Computed values

Compound  Space group  System  Method  Remark  Result  measured
orthorhombic Ga<sub>4</sub>Sb<sub>3</sub>As  Amm2  -  HSE06  -  calculated VBM–CBM gap 0.36 eV  GaAs0.25Sb0.75 (alloy, F-43m): band gap 0.68 eV (polycrystal, 300 K, optical)
cubic CoPSe  P2<sub>1</sub>3  (001) surface, 11.0 Å thick film  r2SCAN  -  electron affinity χ 4.88 eV  -
orthorhombic InAlBP<sub>3</sub>  Pmn2<sub>1</sub>  (110) surface, 10.5 Å thick film  LDA  -  electron affinity χ 4.45 eV  -
trigonal TiMo<sub>2</sub>Se<sub>6</sub>  P3m1  Te substitutional on Se (site 6 of 6), 1 in every 24 substituted  r2SCAN+rVV10+SOC  doubtful: it includes the strain energy of another functional's geometry  energy of substitution 0.70 eV  -